First-principles data

According to DFT-r2SCAN, the point defect V$_{Sc}$ (q = 0) in ScAl (P4mm, No. 99) (scandium-rich environment) has an E$_{form}$ of 0.53 eV.

According to r2SCAN+rVV10, CaAg$_{2}$MgF$_{6}$ (P2$_{1}$/c, No. 14) has a ΔH$_{f}$ of -2.88 eV per atom.

At the DFT-HSE06 level, Ba$_{2}$ZnHfO$_{5}$ (Imma, No. 74) shows a calculated E$_{g}$ of 3.71 eV.

Experimentally, SiS2 (Ibam) has a formation enthalpy of -250.6 kJ/mol (298 K). At the r2SCAN+D4 level, silicon disulfide (SiS$_{2}$) (P2$_{1}$/c, No. 14) shows a ΔH$_{f}$ of -0.76 eV per atom.

According to DFT-r2SCAN, HfTiB4 (P6/mmm) has a ρ$_{calc}$ of 8.11 g/cm³, an energy above the convex hull of competing phases of 12 meV atom⁻¹, a cohesive energy of the solid of 7.05 eV per atom and a density of states at the Fermi level of 0.11 per eV per atom.

According to r2SCAN+rVV10, Cd$_{14}$GeSe$_{16}$ (I$\bar{4}$2m, No. 121) has a ρ$_{calc}$ of 5.54 g/cm³, an energy above the convex hull of competing phases of 45 meV atom⁻¹ and a cohesive energy of the solid of 2.77 eV per atom.

According to r2SCAN+rVV10, Mg30SnSe32 (Amm2) has a ρ$_{calc}$ of 4.30 g/cm³, an energy above the convex hull of competing phases of 21 meV atom⁻¹ and a cohesive energy of the solid of 3.69 eV per atom.

According to r2SCAN, against HSE06's band edges, the point defect V$_{O}$ in magnesium orthotitanate (Mg$_{2}$TiO$_{4}$) (Pnma, No. 62) has an E$_{C}$ − E$_{D}$ of the O vacancy of 2.04 eV and an E$_{A}$ − E$_{V}$ of 5.45 eV.